{"formula": "C15 HfZn2", "sg": "Fd-3m", "xc": "B3LYP", "m_spin(Hf) [μ_B]": 0.57}